First-principles data

CrMoN2 (#164) by DFT (r2SCAN) -> density of states within about 0.2 eV of the Fermi energy 0.626 states/eV per atom, average band velocity magnitude at E_F 4.675 10⁵ m/s